Calculated properties

clean diamond(001)-(2×1) surface, neutral Sn atom on C's site, 1.01 nm² slab cell | ωB97M-V//r2SCAN+rVV10 (remark: r2SCAN+rVV10 missed its lab check; includes a rearrangement of the surface; its electronic state is in doubt) | segregation energy from the ninth to the third atomic layer (between the dimer rows), negative if favourable -4.38 eV | segregation energy from the ninth to the fourth atomic layer (between the dimer rows), negative if favourable -3.16 eV | segregation energy to the 4th atomic layer from the 9th, under a dimer row (negative = energetically favored) 2.26 eV | segregation energy from the ninth to the sixth atomic layer, negative if favourable -0.17 eV
a-In$_2$O$_3$, O atom (bonded to 3 In; 3.18 Å from the defect) at an O vacancy with one H 3.3 Å away (charge -1; as H on metal; the missing O was bonded to 3 In; the metals nearest to the vacant site are In at 1.4 Å, In at 1.9 Å, In at 2.3 Å, In at 3.1 Å and In at 3.8 Å) | r²SCAN (remark: not checked against measurements; a learned potential made the glass; metals trap two of the electrons, and in HSE06 such forms are almost never as stable as charge +1; without the cell's charged background, about 0.2 eV higher per unit of positive charge; with the core hole its sign may differ) | initial-state O 1s core-level binding energy shift relative to the O average in the defect-free film -0.06 eV | initial-state O 1s core-level binding energy shift relative to the same atom in the defect-free structure -0.06 eV